optB88-vdW//rev-vdW-DF2 run on O₃ adsorbed on a (0001) ruthenium surface already carrying 1.9 ethylcyclopentadienyl ligands per square nanometer, 1.59 nm² of surface per periodic cell (remark: the same calculation in rev-vdW-DF2 missed its lab check on clean surfaces; includes a transfer of charge that depends on the cell, and is probably overstated; an adsorbed state may be short-lived; only a state on top of the layer, and a chemisorbed one may have been missed; it may split as it lands) finished: adsorption energy (negative values indicate binding) = -1.21 eV
ωB97M-V//r²SCAN+rVV10 run on W(NtBu)2(NMe2)2 adsorbed on hydroxylated monoclinic HfO2(-111), with 2.3 terminal OH, 2.3 bridging OH and 2.3 H2O per nm², coverage 0.57 per nm², intact (remark: not checked against measurements) finished: E_ads (negative for stable adsorption) = -1.17 eV
r²SCAN+rVV10//rev-vdW-DF2 run on Al(EtCp) adsorbed on Al/Ir-terminated IrAl(110) (remark: the same calculation in rev-vdW-DF2 missed its lab check) finished: adsorption energy (negative values indicate binding) = -4.15 eV, formation energy w.r.t. Al(s) + CH₄(g) + H₂(g) = 4.90 eV
r²SCAN+rVV10//rev-vdW-DF2 run on RhCp(CO)2 adsorbed on Rh(111) precovered with 5.7 NH per nm², 1.57 nm² of surface per periodic cell (remark: the same calculation in rev-vdW-DF2 missed its lab check on clean surfaces; the slab's lower magnetic state isn't used) finished: adsorption energy (negative values indicate binding) = -2.93 eV
CCSD(T)-corrected RPA+rSE//r²SCAN+rVV10 run on HCl adsorbed on α-cristobalite SiO2(101) with 4.9 single silanols per nm², coverage 0.61 per nm², intact (remark: not checked against measurements) finished: E_ads (negative for stable adsorption) = -0.33 eV
r²SCAN+rVV10 run on iPrOH adsorbed on 4H-SiC(0001), with one OH on each top Si atom, coverage 1.02 per nm², intact (remark: not checked against measurements; an idealized termination) finished: E_ads (negative for stable adsorption) = -0.60 eV
HSE06-D3//r²SCAN+rVV10 run on HfF4 adsorbed on amorphous Al2O3 with 7.2 OH per nm², coverage 0.90 per nm², intact (remark: not checked against measurements; one small patch, and a learned potential made the glass; the surface is metastable, as it has a lower form; a bond of the surface opens) finished: E_ads (negative for stable adsorption) = -2.82 eV
rev-vdW-DF2 run on Ni(acac)2 adsorbed on Al/Ni-terminated NiAl(110) precovered with 21.9 Ni per nm², 1.64 nm² cell, acac: acetylacetonate (remark: this method missed its lab check on clean surfaces; the program warned about an electronic state) finished: adsorption energy (negative values indicate binding) = -3.12 eV
r²SCAN+rVV10//rev-vdW-DF2 run on SiH₃N(CH₃)₂ on the Si-terminated (110) surface of Mo₃Si (remark: the same calculation in rev-vdW-DF2 missed its lab check) finished: adsorption energy (negative values indicate binding) = -2.46 eV, ΔE_form (ref. CH₄(g), NH₃(g), SiH₄(g), H₂(g)) = -0.61 eV
RPBE-D3//r²SCAN+rVV10 run on HfCp2Me2 adsorbed on diamond(100)-(2×1), with one H on each dimer atom, molecularly adsorbed at 0.99 per nm² (remark: not checked against measurements) finished: E_ads (negative for stable adsorption) = -0.59 eV
rev-vdW-DF2 run on tmeda adsorbed on Si-terminated NiSi2(111), tmeda: tetramethylethylenediamine (remark: this method missed its lab check) finished: adsorption energy (negative values indicate binding) = -1.52 eV, E_form (ref. CH₄(g), NH₃(g), H₂(g)) = 4.23 eV
r²SCAN+rVV10 run on atomic H adsorbed on hydroxylated wurtzite ZnO(0001), with 5.6 bridging OH per nm², coverage of 0.92 nm⁻² (remark: not checked against measurements; a self-trapped state could be lower; the gap nearly closes, so it's sensitive to the cell and method; the slab has an unscreened polarization field; a bond of the surface opens) finished: E_ads (negative for stable adsorption) = -2.56 eV, E(adsorbate/surface) − E(surface) − ½E(H₂) = -0.22 eV
rev-vdW-DF2 run on CF₃CHO/Ir(211) (remark: this method missed its lab check) finished: adsorption energy (negative values indicate binding) = -1.89 eV, ΔE_form (ref. H₂O(g), CH₄(g), HF(g), H₂(g)) = 2.91 eV
ωB97M-V//r²SCAN+rVV10 run on Ta(NtBu)(NEt2)3 adsorbed on a free monolayer of MoS2, molecularly adsorbed at 0.72 per nm² (remark: not checked against measurements) finished: E_ads (negative for stable adsorption) = -1.26 eV
rev-vdW-DF2//r²SCAN+rVV10 run on atom of fluorine adsorbed on NH₂- and H-functionalized Si(100)-2×1 (one of each on every dimer, NH₂ groups aligned on the same side of the row), coverage of 0.85 nm⁻² (remark: not checked against measurements; a bond of the surface opens) finished: E_ads (negative for stable adsorption) = -4.06 eV, E(adsorbate/surface) − E(surface) − ½E(F₂) = -2.88 eV
ωB97M-V//r²SCAN+rVV10 run on SiH2(NEt2)2 adsorbed on fluorinated monoclinic ZrO2(-111), with 18.0 F per nm², molecularly adsorbed at 0.75 per nm² (remark: not checked against measurements; the surface is metastable, as it has a lower form; a bond of the surface opens) finished: E_ads (negative for stable adsorption) = -1.12 eV